DFT results

calcium metagermanate perovskite (Pnma) by HSE06 -> calculated largest gap near EF 3.916 eV, calculated energy of the lowest unoccupied state relative to the highest occupied state 3.916 eV
Ge₃S₂Se (P2₁/m) by HISS -> calculated largest gap near EF 1.101 eV, calculated energy of the lowest unoccupied state relative to the highest occupied state 1.101 eV
MgCd₅SeTe₅ (Pm) by HSE06 -> calculated largest gap near EF 1.659 eV, calculated energy of the lowest unoccupied state relative to the highest occupied state 1.659 eV
In₂AlP₂As (P3m1) by M08-HX -> calculated largest gap near EF 3.595 eV, calculated energy of the lowest unoccupied state relative to the highest occupied state 3.595 eV